Calculated properties

With r2SCAN with HSE06 band edges, we obtain for S incorporated on the Cl sublattice (S_Cl) in KZn₂(BO₃)Cl₂ (R32, no. 155) (remark: further charges may be stable) an emission width at 300 K (hole capture at charge -1) of 0.54 eV.

Calculations on a P vacancy defect (Vac_P) in Sr₂ZnP₂ (Cmc2₁, no. 36) (position 4a, x/a = 0, y/b = 0.44, z/c = 0.8) with r2SCAN+rVV10 with HSE06 band edges (remark: further charges may be stable) yield an emission width at 300 K (electron capture at charge +2) of 0.29 eV.

With r2SCAN with HSE06 band edges, we obtain for a S vacancy defect (Vac_S) in Dy₂OS₂ (Pnma, no. 62) (Wyckoff 4c, x = 0.4, y = 0.25, z = 0.01) (remark: further charges may be stable) an emission width at 300 K (hole capture at charge +1) of 0.51 eV.

Calculations on a native Ta interstitial (Taᵢ) in Y₃TaO₇ (C222₁, no. 20) with r2SCAN with HSE06 band edges yield an emission width at 300 K (hole capture at charge +1) of 0.58 eV.

Calculations on F incorporated on the O sublattice (F_O) in double perovskite Ba₂InNbO₆ with r2SCAN with HSE06 band edges (remark: further charges may be stable) yield an emission width at 300 K (hole capture at charge 0) of 0.68 eV.

Calculations on N incorporated on the Se sublattice (N_Se) in wurtzite-stannite Cu₂ZnSiSe₄ (position 2a, x/a = 0, y/b = 0.68, z/c = 0.35) with DD-RSH-CAM (remark: further charges may be stable) yield an emission width at 300 K (electron capture at charge 0) of 0.30 eV.

Calculations on C incorporated on the O sublattice (C_O) in Hf₂ON₂ (P1, no. 1) (position 1a, x/a = 0.24, y/b = 0.78, z/c = 0.74) with r2SCAN with HSE06 band edges (remark: further charges may be stable) yield an emission width at 300 K (electron capture at charge -1) of 0.53 eV.

With r2SCAN+rVV10 with HSE06 band edges, we obtain for Br incorporated on the S sublattice (Br_S) in AsS₂ (P2₁, no. 4) (position 2a, x/a = 0.32, y/b = 0.51, z/c = 0.44) an emission width at 300 K (electron capture at charge 0) of 0.42 eV.

Calculations on Si on Al's site in YAlO3 (Pnma) with r2SCAN with HSE06 band edges yield an emission width at 300 K (hole capture at charge -3) of 0.69 eV.

With r2SCAN+rVV10 with HSE06 band edges, we obtain for N incorporated on the Se sublattice (N_Se) in Hg₃Se₂Cl₂ (I2₁3, no. 199) an emission width at 300 K (hole capture at charge -1) of 0.51 eV.

Calculations on Zr incorporated on the Y sublattice (Zr_Y) in SrYF₅ (C2/c, no. 15) with r2SCAN with HSE06 band edges yield an emission width at 300 K (hole capture at charge 0) of 0.78 eV.

With r2SCAN with HSE06 band edges, we obtain for a native N interstitial (Nᵢ) in cubic AlN (F4̄3m, no. 216) (remark: further charges may be stable) an emission width at 300 K (hole capture at charge 0) of 0.79 eV.

Calculations on Mg incorporated on the Y sublattice (Mg_Y) in Y₂Mo₃O₁₂ (Pba2, no. 32) (Wyckoff 4c, x = 0.19, y = 0.5, z = 0.47) with r2SCAN with HSE06 band edges yield an emission width at 300 K (electron capture at charge 0) of 0.75 eV.

With r2SCAN with HSE06 band edges, we obtain for a Mg vacancy defect (Vac_Mg) in monoclinic Ba₂MgSi₂O₇ an emission width at 300 K (electron capture at charge -1) of 0.77 eV.

Calculations on a Se-on-Zn antisite (Se_Zn) in ordered ZnTe₀.₅Se₀.₅ (Cm, no. 8) (position 2a, x/a = 0.24, y/b = 0, z/c = 0.75) with r2SCAN+rVV10 with HSE06 band edges yield an emission width at 300 K (hole capture at charge -1) of 0.50 eV.

Calculations on Zr incorporated on the Sc sublattice (Zr_Sc) in ordered Sc₀.₂₅Al₀.₇₅N (Cm, no. 8) with r2SCAN with HSE06 band edges (remark: further charges may be stable) yield an emission width at 300 K (hole capture at charge 0) of 0.60 eV.